At the ωB97X-D3(BJ) level, gaseous Mg(OAc) (name: (acetato)magnesium) shows a distance from central Mg to ligand O of 2.037 angstrom and a θ_O-Mg-O of 65 °.
At the r²SCAN+rVV10 level, the band of the bend of OH bonded to two Hf (the 2nd highest in wavenumber of 5 such; one mode per cell) at the reacting site after the step O-HfCl3* + H2O → O-HfCl2(OH)* + HCl (earlier: HfCl4 binds at O-H and loses Cl as HCl) on HfO2(-111) (monoclinic, hydroxylated, terminal OH 2.3/nm², bridging OH 2.3/nm²) (1.3 nm² supercell) (remark: not checked against measurements; the product may have lower forms) shows an integrated IR absorption intensity per cell, polarised along the surface normal of 75 km/mol.
At the HSE06 ΔSCF on r²SCAN+rVV10 geometries level, a Hf atom (bonded to 4 N, and to O of the surface) of intact adsorbed Hf(NMe2)4 on amorphous InGaZnO4 with 6.9 OH per nm² (coverage 0.86 per nm²) (remark: not checked against measurements; one small patch, and a learned potential made the glass; the surface is metastable, as it has a lower form; less sure for a transition metal in a compound) shows a XPS chemical shift of Hf 4f7/2 with respect to Hf bonded to 4 N in TDMAHf vapor of 0.07 eV.
According to HSE06+D3(BJ), a Mo vacancy near the interface of h-BN on monolayer MoS2 (3.1 Å into the monolayer MoS2 from interface 2, at a site bonded to 6 S) (remark: one site in one model; the carrier is trapped on other atoms nearby) has a net spin magnetic moment in charge state -3 of 1 μB, a shortest S-S distance across the vacancy in charge state -3 of 2.02 angstrom and a peak single-atom spin from Hirshfeld population analysis, on Mo, in the -3 charge state of 0.32 μB.
At the DFT-r2SCAN level, the (V(Ga)–V(N)) defect complex in wurtzite gallium(III) nitride [#186] (spin magnetic moments of 2 and 1 μB in charge states +2 and +1, respectively) (remark: such values missed their lab check) shows an energy released on relaxing charge state +2 from the equilibrium geometry of charge state +1 to its own of 0.38 eV, a SHR in charge state +2, from the geometry of charge state +1 of 9.4, an energy of the effective phonon mode at charge +2, 1D configuration coordinate for the +2/+1 transition of 30 meV, an energy released on relaxing charge state +1 from the equilibrium geometry of charge state +2 to its own of 0.37 eV, a SHR in charge state +1, from the geometry of charge state +2 of 8.2 and an energy of the effective phonon mode at charge +1, 1D configuration coordinate for the +2/+1 transition of 34 meV.
At the HSE06-D3//r²SCAN+rVV10 level, Hf(NEtMe)4 adsorbed on a free monolayer of h-BN (not dissociated, surface concentration 0.74E14 cm-2) (remark: not checked against measurements) shows an adsorption energy (negative if bound) of -0.81 eV.
According to r²SCAN+rVV10, the reaction Si-C + H2 → Si-H + H-C of one molecule with one Si-C bond in H-free a-SiO_xC_y with 9 at.% C (cell composition Si42C10O64) (typical-bond average, N = 3) (remark: barely checked against measurements; the glass is a bond-switching model; probably about 0.2 eV too low, to judge by coupled cluster on molecules) has an E(TS) − E(free molecule) − E(empty glass) of 3.07 eV and an E_act with respect to the molecule's most favorable state next to the bond of 2.55 eV.
According to DD-r²SCAN, the C(i) defect in diamond cubic silicon (most stable configuration of each charge state) has a lowest principal value of the elastic dipole tensor for q = -1, EF = E_VBM (positive = expansive) of -6.4 eV, a P2 (principal elastic dipole components ordered P1 ≤ P2 ≤ P3, positive = expansive), q = -1, EF = E_VBM of 2.6 eV and a largest elastic dipole eigenvalue at charge -1, Fermi energy at the valence-band maximum (positive if the lattice expands) of 15.3 eV.
According to rev-vdW-DF2, CH-covered Ru(10-11) (0.93 nm² surface supercell) has an average formation energy per adsorbate with respect to CH4 and H2 gases, 1.1 adsorbates/nm² of -0.05 eV, an average formation energy per adsorbate with respect to CH4 and H2 gases, 4.3 adsorbates/nm² of 0.07 eV, an average formation energy per adsorbate with respect to CH4 and H2 gases, 7.6 adsorbates/nm² of 0.30 eV, an average formation energy per adsorbate with respect to CH4 and H2 gases, 9.7 adsorbates/nm² of 0.41 eV, an average formation energy per adsorbate with respect to CH4 and H2 gases, 11.9 adsorbates/nm² of 0.54 eV and an average formation energy per adsorbate with respect to CH4 and H2 gases, 15.1 adsorbates/nm² of 0.78 eV.
According to HSE06 on r²SCAN geometries, an O atom (bonded to 1 In, 1 Ga and 1 Zn at 1.84 to 2.05 Å) in non-crystalline In–Ga–Zn oxide with [In]:[Ga]:[Zn] = 1:3:6 (pristine, quenched model 2) (remark: such values missed their lab check; a learned potential made the glass) has a ¹⁷O QCC (C_Q) of 5.64 MHz.
At the transition-state theory on optB88-vdW//r²SCAN+rVV10 level, MoCl5 adsorbed on a full inhibitor layer of trimethoxy(propyl)silane (bound by Si(nPr)(OMe)3 → SiC5H13O2* + CH2O* + ½ H2; 2.0 per nm²) on clean Mo(110) surface (supercell area 1.54 nm², p_gas = 10 Pa) (remark: not checked against measurements; the adsorbed precursor is ionized, so this holds only at about one per cell; with estimated vibrations) shows a log10 of the equilibrium fractional coverage by the intact molecule at 400 °C, ignoring reactions of 0.0.
At the ωB97X-D3(BJ) level, gaseous HCOF (name: formyl fluoride) shows a mode 1 harmonic frequency (6 modes sorted low to high) of 674 cm^-1, a mode 2 harmonic frequency (6 modes sorted low to high) of 1048 cm^-1, a mode 3 harmonic frequency (6 modes sorted low to high) of 1103 cm^-1, a mode 4 harmonic frequency (6 modes sorted low to high) of 1373 cm^-1, a mode 5 harmonic frequency (6 modes sorted low to high) of 1918 cm^-1 and a mode 6 harmonic frequency (6 modes sorted low to high) of 3116 cm^-1.